compound & symmetry & case & method & remark & E$_{CBM}$ − E$_{SS}$ (lowest unoccupied surface state) [eV] & direction-averaged surface stress (tensile positive) [N/m] \\
\hline
Ho(OH)$_3$ (holmium hydroxide) & P6$_3$/m, #176 & (10$\bar{1}$1) surface plane, terminated by a half layer of H over O, a half layer of H and O & r2SCAN meta-GGA & 4f levels left out & 0.16 & 1.8 \\
PtCu$_2$Y$_2$Ba$_3$O$_{10}$ & C2/m, #12 & (11$\bar{1}$) surface plane, terminated by O over BaCu & r2SCAN meta-GGA & - & 0.82 & 1.0 \\